DFT results

When a vacancy on the C site near the SiO2-on-4H-SiC(11-20) interface (6.9 Å into the 4H-SiC from interface 1, at a site bonded to 4 Si) is calculated with hybrid DFT (HSE06) (remark: one site in one model; this method missed its lab check), the vertical level above valence band of 4H-SiC (charge +2 to +1) is 2.13 eV, the relaxation energy after the vertical transition (charge +2 to +1) is 0.57 eV, the vertical level above valence band of 4H-SiC (charge +1 to +2) is 0.90 eV, the relaxation energy after the vertical transition (charge +1 to +2) is 0.66 eV and the mass-weighted displacement ΔQ between the charge states (+2/+1) is 2.2 amu^½ Å. We ran hybrid DFT (HSE06) on interstitial C near the interface of Al2O3 on 4H-SiC(0001) (4.0 Å into the amorphous Al2O3 from interface 2, the C face, (000-1), of 4H-SiC against Al2O3, bonded to 1 Al + 2 O at charge +2, bonded to 5 Al at charge -4) (remark: one site in one model; a metastable level; the glass itself may hold the carrier; includes a wider rearrangement of the stack; not converged with the cell's size; its depth differs with its charge; this method missed its lab check; includes rebonding) and found that its vertical level above valence band of 4H-SiC (charge -1 to 0) is 0.35 eV, its relaxation energy after the vertical transition (charge -1 to 0) is 2.75 eV and its mass-weighted displacement ΔQ between the charge states (0/-1) is 24.8 amu^½ Å.